{"formula": "silicon-I", "case": "complex of a S substitutional and a S substitutional, charge +1, spin 1/2, about D3d symmetry, nucleus: S with 3 Si at 2.29 to 2.30 Å, part of the defect, 2.29 Å from the atom with the most spin, mean of 2 alike", "xc": "HSE06", "remark": "probably depends on the cell's size; sensitive to the k-mesh; the isotropic part lacks core polarization", "sulfur-33 hyperfine interaction principal value closest to zero [MHz]": 104, "³³S A-tensor eigenvalue with the middle absolute value [MHz]": 104, "largest-magnitude principal value of the ³³S hyperfine tensor [MHz]": 107}